First-principles data

formula & symmetry & system & theory & result \\
\hline
orthorhombic potassium lithium mercury chloride K2LiHgCl5 & Cmc2_1 & - & r2SCAN+rVV10 & number of 3p electrons per potassium atom in filled states 6.0; K 3p-band center vs. VBM (occupied states) -11.21 eV; number of 5d electrons per mercury atom in filled states 10; Hg 5d-band center vs. VBM (occupied states) -5.06 eV; number of 3p electrons per chlorine atom in filled states 5.7; Cl 3p-band center vs. VBM (occupied states) -1.25 eV \\
triclinic potassium titanium iodide KTiI3 & P1 & - & r2SCAN+U+rVV10 shifted to the HSE06 gap & n(589 nm, E nearly ⊥ ac) 2.01; principal index of refraction at λ = 589 nm with vibration direction 4° from c 2.02; real part of the refractive index for E ∥ a at 589 nm 2.07 \\
monoclinic strontium palladium antimonide SrPd3Sb2 & C2/m & 121Sb Mössbauer spectrum & DFT (r2SCAN) & site-averaged isomer shift δIS (rel. to InSb) 1.31 mm/s \\
monoclinic rubidium mercury palladium fluoride RbHgPdF6 & C2 & - & hybrid DFT (HSE06) & theoretical Eg^dir 3.15 eV \\
tetragonal Zr12CuAl3 intermetallic & P4/mmm & - & DFT (r2SCAN) & ε′(633 nm) -4.3; imaginary permittivity ε″ at 633 nm 21 \\
orthorhombic thallium aluminum chloride TlAlCl4 & Pnma & - & r2SCAN+rVV10 shifted to the HSE06 gap & real part of the refractive index for E ∥ a at 589 nm 1.83; real part of the refractive index for E ∥ b at 589 nm 1.79; refractive index along the c axis at 589 nm 1.80 \\
orthorhombic CuO3Si & Pmma & - & r2SCAN+rVV10 shifted to the HSE06 gap & real part of the refractive index for E ∥ a at 589 nm 1.70; real part of the refractive index for E ∥ b at 589 nm 1.81; refractive index along the c axis at 589 nm 1.71 \\
monoclinic Au5Zn2 intermetallic & C2/c & - & DFT (r2SCAN) & zz component of the Zn electric-field-gradient tensor in its principal axis system 1.90 ×10²¹ V/m²; Zn-site field-gradient asymmetry parameter 0.89; magnitude of e²qQ/h at the Zn site 5.60 MHz; frequency of the uppermost Zn NQR line 1.51 MHz \\